DFT results

Q: What does PET-OMat-S+D3(BJ) (machine-learned potential) give for 1T-HfS2?
A: The minimum optical phonon frequency ω_min at the Γ point (imaginary modes negative) is 141.0 cm⁻¹.

Q: What does DFT-r2SCAN give for InGa3PAs3 (No. 160) (uniaxially strained by +3% along [1-100], zero transverse strain)?
A: The minimum optical phonon frequency ω_min at the Γ point (imaginary modes negative) is 44.57 cm⁻¹.

Task: estimate the HISS+SOC result for NaLiSn2F6 (No. 146) (remark: doubtful).
Answer: minimum optical phonon frequency ω_min at the Γ point (imaginary modes negative) 44.79 cm⁻¹

Task: estimate the DFT-r2SCAN result for TiRhNi2 (No. 139) (lattice fixed to that of TiRhCu2).
Answer: minimum optical phonon frequency ω_min at the Γ point (imaginary modes negative) 133.1 cm⁻¹

Q: What does PET-OMAD-S (machine-learned potential) give for SrPdAs (No. 194) (lattice fixed to that of SrPdP)?
A: The minimum optical phonon frequency ω_min at the Γ point (imaginary modes negative) is 38.02 cm⁻¹.

Task: estimate the DFT-PBEsol result for BaAgZnGa2 (No. 119).
Answer: minimum optical phonon frequency ω_min at the Γ point (imaginary modes negative) 42.79 cm⁻¹

Task: estimate the DFT-PBEsol result for RuNi4Al5 (No. 123).
Answer: minimum optical phonon frequency ω_min at the Γ point (imaginary modes negative) 92.95 cm⁻¹, basal-plane resistivity due to electron-phonon scattering at room temperature 8.778 uOhm cm, phonon-limited electrical resistivity ρ_c at room temperature 11.85 uOhm cm, electron-phonon mass enhancement parameter λ 0.240 and mean free path of electrons at room temperature 13.10 nm

Task: estimate the r2SCAN+rVV10 result for Na2RuBr6 (No. 148) (remark: doubtful: the run may have ended in a false, metastable or unconverged electronic or spin state).
Answer: minimum optical phonon frequency ω_min at the Γ point (imaginary modes negative) -242.8 cm⁻¹

Task: estimate the rVV10 result for L12 VIr3 (pressure: 9 GPa).
Answer: minimum optical phonon frequency ω_min at the Γ point (imaginary modes negative) 125.4 cm⁻¹

Task: estimate the PET-MAD-S 1.6 (machine-learned potential) result for Ag5Pd (No. 155) (lattice fixed to that of Ag5In).
Answer: minimum optical phonon frequency ω_min at the Γ point (imaginary modes negative) 61.42 cm⁻¹

Q: What does DFT-PBEsol give for K3LuBrCl5 (P1) (on the lattice of Rb3LuBrCl5)?
A: The minimum optical phonon frequency ω_min at the Γ point (imaginary modes negative) is 43.03 cm⁻¹, the ⟨ε_∞⟩ is 2.485 and the mean long-wavelength refractive index is 1.577.

Q: What does MACE-MPA-0 (machine-learned potential) give for MnGaSn (No. 107) (remark: not the ground state; doubtful: it relaxed to a cell whose proportions differ from the given one's by over 8%)?
A: The minimum optical phonon frequency ω_min at the Γ point (imaginary modes negative) is 70.15 cm⁻¹.

Task: estimate the MACE-MPA-0+D3(BJ) (machine-learned potential) result for BiAsSe (No. 12) (pressure: 1 GPa).
Answer: minimum optical phonon frequency ω_min at the Γ point (imaginary modes negative) -58.44 cm⁻¹

Q: What does DFT-HSE06 give for Ga4C3 (No. 166) (-1.6% isotropic strain within the (0001) plane)?
A: The minimum optical phonon frequency ω_min at the Γ point (imaginary modes negative) is 103.4 cm⁻¹.

Task: estimate the HISS result for Pd5Pt (No. 123).
Answer: minimum optical phonon frequency ω_min at the Γ point (imaginary modes negative) 60.31 cm⁻¹

Q: What does DFT-PBEsol give for Rb2PoI6 (No. 87)?
A: The minimum optical phonon frequency ω_min at the Γ point (imaginary modes negative) is 18.91 cm⁻¹, the ⟨ε_∞⟩ is 5.572 and the mean long-wavelength refractive index is 2.361.